{"compound": "(In + Mo)-doped rutile TiO2 (16-f.u. cell, Ti sites substituted with 2 In and 1 Mo)", "system": "lowest-energy config. found, stress = 0, SG P1, ideal rutile axes, a ≤ b", "method": "PBEsol on r2SCAN+rVV10 geometries", "remark": "not checked against measurements; the rutile cell can't hold a distortion that may lower it", "average a-axis dynamical effective charge of molybdenum [e]": 7.27, "average Z*bb(Mo) [e]": 7.15, "mean Born effective charge Z*cc of Mo [e]": 8.23, "average a-axis dynamical effective charge of oxygen [e]": -2.87, "average Z*bb(O) [e]": -2.86, "mean Born effective charge Z*cc of O [e]": -3.40}